First-principles data

formula, space group, system, theory, result
MoZrSeTe3, No. 156, "neutral zirconium-site vacancy (V_Zr), 24-atom cell", r2SCAN+rVV10, DOS within ~0.4 eV of EF 0.141 states/eV per atom
In3NAsSb, Imm2, -, vdW-DF2, DOS within ~0.4 eV of EF 0.231 states/eV per atom
Pt2Ho, No. 227, "neutral platinum-site vacancy (V_Pt), 24-atom cell", GGA-PBEsol, DOS within ~0.4 eV of EF 1.989 states/eV per atom; spin polarization around the Fermi energy -69.28 %; total magnetic moment per cell 28.95 μ_B; highest spin moment of any atom 3.582 μ_B
V2Ti4C3N3, No. 99, -, GGA-PBEsol, DOS within ~0.4 eV of EF 0.417 states/eV per atom